{"formula": "Y2C electride", "sg": "R-3m", "case": "+3.6% shear strain between [0001] and [11-20]", "xc": "MACE-MPA-0 (machine-learned potential)", "strain energy [meV atom⁻¹]": 0.680, "shear stress [GPa]": 0.298}
{"formula": "Al4Co3Pt", "sg": "P4/mmm", "case": "-0.75% uniaxial strain along [110]", "xc": "LDA", "DOS within ~0.2 eV of EF [states/eV per atom]": 0.310, "strain energy [meV atom⁻¹]": 0.428, "longitudinal stress in uniaxial tension (+) or compression (−) [GPa]": -1.990}
{"formula": "Al6Co5Ir", "sg": "Cmmm", "xc": "r2SCAN", "θD from elastic constants [K]": 603.0}
{"formula": "NiCo3Al4", "sg": "P4/mmm", "xc": "WC", "DOS within ~0.2 eV of EF [states/eV per atom]": 0.586}